DFT results

compound & space group & theory & result \\
\hline
tetragonal Hf₂ZrSi₂ & P4/mbm, No. 127 & DFT-r2SCAN & states at the Fermi level per eV per atom of its element (Hf 5d) 0.81; states at the Fermi level per eV per atom of its element (Zr 4d) 1.12; states at the Fermi level per eV per atom of its element (Si 3p) 0.16 \\
hexagonal YRhP & P6̄m2, No. 187 & DFT-r2SCAN & states at the Fermi level per eV per atom of its element (Y 4d) 0.45; states at the Fermi level per eV per atom of its element (Rh 4d) 0.60; states at the Fermi level per eV per atom of its element (P 3p) 0.40 \\
cubic Er₆Cu₁₆Al₇ & Fm3̄m, No. 225 & DFT-r2SCAN & states at the Fermi level per eV per atom of its element (Er 5d) 0.91; states at the Fermi level per eV per atom of its element (Cu 3d) 0.11; states at the Fermi level per eV per atom of its element (Al 3p) 0.48 \\
orthorhombic CaHf₂ZrN₄ & Imma, No. 74 & DFT-r2SCAN & states at the Fermi level per eV per atom of its element (Ca 3d) 0.12; states at the Fermi level per eV per atom of its element (Hf 5d) 0.28; states at the Fermi level per eV per atom of its element (Zr 4d) 0.58; states at the Fermi level per eV per atom of its element (N 2p) 0.078 \\
CaNi2Zn9 & I41/amd & DFT-r2SCAN & states at the Fermi level per eV per atom of its element (Ca 3d) 0.79; states at the Fermi level per eV per atom of its element (Ni 3d) 0.83; states at the Fermi level per eV per atom of its element (Zn 3d) 0.011 \\
tetragonal Mn₃Si₄ & I4/mmm, No. 139 & DFT-r2SCAN & states at the Fermi level per eV per atom of its element (Mn 3d) 0.73; states at the Fermi level per eV per atom of its element (Si 3p) 0.069 \\
rhombohedral ScTi₆Sn₄ & R3̄m, No. 166 & DFT-r2SCAN & states at the Fermi level per eV per atom of its element (Sc 3d) 0.77; states at the Fermi level per eV per atom of its element (Ti 3d) 0.99; states at the Fermi level per eV per atom of its element (Sn 5s) 0.009; states at the Fermi level per eV per atom of its element (Sn 5p) 0.13 \\
tetragonal MgAg₂Au & I4̄m2, No. 119 & DFT-r2SCAN & states at the Fermi level per eV per atom of its element (Ag 4d) 0.036; states at the Fermi level per eV per atom of its element (Au 5d) 0.057 \\
orthorhombic Ca₄Pd₃Zn & Pmm2, No. 25 & DFT-r2SCAN & states at the Fermi level per eV per atom of its element (Ca 3d) 0.36; states at the Fermi level per eV per atom of its element (Pd 4d) 0.11; states at the Fermi level per eV per atom of its element (Zn 3d) 0.005 \\
tetragonal Hf₆CoCu & I4/mmm, No. 139 & DFT-r2SCAN & states at the Fermi level per eV per atom of its element (Hf 5d) 0.63; states at the Fermi level per eV per atom of its element (Co 3d) 0.18; states at the Fermi level per eV per atom of its element (Cu 3d) 0.058 \\
monoclinic Y₆Ge₂Te₃Se & C2/m, No. 12 & r²SCAN+rVV10 & states at the Fermi level per eV per atom of its element (Y 4d) 0.55; states at the Fermi level per eV per atom of its element (Ge 4s) 0.003; states at the Fermi level per eV per atom of its element (Ge 4p) 0.092; states at the Fermi level per eV per atom of its element (Te 5s) 0.003; states at the Fermi level per eV per atom of its element (Te 5p) 0.072; states at the Fermi level per eV per atom of its element (Se 4p) 0.049 \\
Sc2Rh5ZnB2 & P4/mbm & DFT-r2SCAN & states at the Fermi level per eV per atom of its element (Sc 3d) 0.50; states at the Fermi level per eV per atom of its element (Rh 4d) 0.43; states at the Fermi level per eV per atom of its element (Zn 3d) 0.019; states at the Fermi level per eV per atom of its element (B 2p) 0.24 \\
rhombohedral CaAg₈Te₆ & R3̄, No. 148 & r²SCAN+rVV10 & states at the Fermi level per eV per atom of its element (Ag 4d) 0.15; states at the Fermi level per eV per atom of its element (Ca 3d) 0.15; states at the Fermi level per eV per atom of its element (Te 5s) 0.008; states at the Fermi level per eV per atom of its element (Te 5p) 0.95 \\
cubic Ga₄SnBi & F4̄3m, No. 216 & DFT-r2SCAN & states at the Fermi level per eV per atom of its element (Ga 4s) 0.12; states at the Fermi level per eV per atom of its element (Ga 4p) 0.25; states at the Fermi level per eV per atom of its element (Sn 5s) 0.071; states at the Fermi level per eV per atom of its element (Sn 5p) 0.41; states at the Fermi level per eV per atom of its element (Bi 6s) 0.025; states at the Fermi level per eV per atom of its element (Bi 6p) 0.61 \\
tetragonal Mg₅Au₄Ge & P4/mmm, No. 123 & DFT-r2SCAN & states at the Fermi level per eV per atom of its element (Au 5d) 0.041; states at the Fermi level per eV per atom of its element (Ge 4s) 0.063; states at the Fermi level per eV per atom of its element (Ge 4p) 0.51 \\
Cr2FeCo9 & P4/mmm & DFT-r2SCAN & states at the Fermi level per eV per atom of its element (Cr 3d) 0.59; states at the Fermi level per eV per atom of its element (Fe 3d) 0.46; states at the Fermi level per eV per atom of its element (Co 3d) 0.86 \\
tau-Ti₃Ni₂₀B₆ & - & DFT-r2SCAN & states at the Fermi level per eV per atom of its element (Ti 3d) 1.02; states at the Fermi level per eV per atom of its element (Ni 3d) 0.68; states at the Fermi level per eV per atom of its element (B 2p) 0.31 \\
monoclinic BiRh₂Se₂ & P2₁/m, No. 11 & DFT-r2SCAN & states at the Fermi level per eV per atom of its element (Bi 6s) 0.056; states at the Fermi level per eV per atom of its element (Bi 6p) 0.30; states at the Fermi level per eV per atom of its element (Rh 4d) 0.60; states at the Fermi level per eV per atom of its element (Se 4p) 0.42 \\
ScAgAuGa & F-43m & DFT-r2SCAN & states at the Fermi level per eV per atom of its element (Sc 3d) 0.71; states at the Fermi level per eV per atom of its element (Ag 4d) 0.054; states at the Fermi level per eV per atom of its element (Au 5d) 0.078; states at the Fermi level per eV per atom of its element (Ga 4s) 0.029; states at the Fermi level per eV per atom of its element (Ga 4p) 0.30 \\
monoclinic Y₂Ru₂Sn & C2/c, No. 15 & DFT-r2SCAN & states at the Fermi level per eV per atom of its element (Y 4d) 0.22; states at the Fermi level per eV per atom of its element (Ru 4d) 0.25; states at the Fermi level per eV per atom of its element (Sn 5s) 0.023; states at the Fermi level per eV per atom of its element (Sn 5p) 0.19 \\
CoGe2 & C2/m & DFT-r2SCAN & states at the Fermi level per eV per atom of its element (Co 3d) 0.88; states at the Fermi level per eV per atom of its element (Ge 4s) 0.052; states at the Fermi level per eV per atom of its element (Ge 4p) 0.23 \\
CrW2Se4S2 & Pc & r²SCAN+rVV10 & states at the Fermi level per eV per atom of its element (Cr 3d) 0.75; states at the Fermi level per eV per atom of its element (W 5d) 0.22; states at the Fermi level per eV per atom of its element (Se 4p) 0.043; states at the Fermi level per eV per atom of its element (S 3p) 0.26 \\
cubic yttrium dialuminide & Fd3̄m, No. 227 & DFT-r2SCAN & states at the Fermi level per eV per atom of its element (Y 4d) 0.99; states at the Fermi level per eV per atom of its element (Al 3p) 0.32 \\
monoclinic La₃FeC₄ & C2/m, No. 12 & DFT-r2SCAN & states at the Fermi level per eV per atom of its element (La 5d) 0.42; states at the Fermi level per eV per atom of its element (La 4f) 0.068; states at the Fermi level per eV per atom of its element (Fe 3d) 0.40; states at the Fermi level per eV per atom of its element (C 2p) 0.11 \\